{"compound": "tetragonal Zn2CdHgSe4 (zinc cadmium mercury selenide)", "space_group": "P-42m", "method": "PBEsol", "bulk modulus [GPa]": 66}
{"compound": "monoclinic ZnCd3TeSe2S", "space_group": "Cm", "method": "Stillinger-Weber (force field)", "bulk modulus [GPa]": 57}
{"compound": "orthorhombic NiZnAs2Te2", "space_group": "Pmn2_1", "method": "PBEsol", "bulk modulus [GPa]": 54}
{"compound": "hexagonal HfWN2 (hafnium tungsten nitride)", "space_group": "P-6m2", "method": "SevenNet-l3i5 (machine-learned potential)", "remark": "doubtful: it relaxed to a cell whose proportions differ from the given one's by over 8%", "bulk modulus [GPa]": 361}